Simulation summary

At the r²SCAN+D3(BJ) level, a sheet of monoclinic TaHfS3Se (space group Pm) (1L) shows a mean NN distance of 2.504 Å, a thickness between the outermost atoms of 3.114 Å, a cell parameter a of 3.515 Å and a lattice parameter b of 6.118 Å.
At the HSE06 level, the monoclinic Ga2SSeTe(010) surface (space group Cm) (slab thickness = 3.9 Å) shows a mean NN distance of 2.297 Å, a slab thickness between the outermost nuclei of 2.803 Å and a minimum interatomic distance of 2.197 Å.
According to r²SCAN+rVV10, a sheet of monoclinic SnGeBi4Te8 (space group P2/m) (1L) has a mean NN distance of 3.039 Å, a thickness between the outermost atoms of 11.14 Å, a cell parameter a of 4.359 Å and a lattice parameter b of 7.566 Å.
At the r²SCAN level, the monoclinic InTi3N(100) surface (space group C2/m) (slab thickness = 8.9 Å) shows a mean NN distance of 2.206 Å, a slab thickness between the outermost nuclei of 6.935 Å and a minimum interatomic distance of 1.987 Å.